* CuPt-ordered InGaSb2 in R3m, neutral Sb vacancy (next to 1 Ga and 3 In), 28-atom cell: WC calculated max. energy gap near EF 0.200 eV, calculated energy gap between occupied and unoccupied states 0.000 eV; vs observed: undoped Ga0.5In0.5Sb (alloy, F-43m): band gap = 0.43 eV
* In3P2As in Imm2: revPBE calculated band-gap energy 0.53 eV
* Mg2Sc2InGaC4 in I-42m: PET-OMat-S (machine-learned potential) largest normal-mode wavenumber at the simulation cell's Brillouin-zone center 556.5 1/cm
* RuPt2NiAl4 in Pmmm: PBEsol enthalpy of formation -0.84 eV/atom
* TiVGe2 in Imm2: PBEsol V/N 14.9 A^3/atom
* SnGe2SeTe2 in P3m1, substitutional gallium on the germanium site (3-fold site), 1 in every 8 substituted: optB88-vdW calculated energy gap between occupied and unoccupied states 0.000 eV
* Pt2SSe2Te, two-dimensional crystal: LDA (remark: doubtful) ionization potential (IP) 5.38 eV
* CoI2 in P-3m1, sheet, 1 layer: rev-vdW-DF2 mean nearest-neighbor separation 2.648 Å, thickness excluding van der Waals radii 2.917 Å, cell parameter a 3.827 Å
* Cd2SSe in Pmn21, (100) surface, 6.3 Å film: LDA surface energy σ 0.46 J m-2
* Ti2Nb3N5 in P-6m2: PBE (remark: doubtful: it includes the strain energy of another functional's geometry) enthalpy of formation -1.22 eV/atom
* SnSb in I-4m2, (100) surface plane, film thickness 8.9 Å: PBEsol surface energy σ 0.39 J m-2
* TiNbN2 in I41/amd, neutral niobium on the titanium site, 32-atom host supercell: WC DOS near EF (about ±0.4 eV) 0.465 states/eV per atom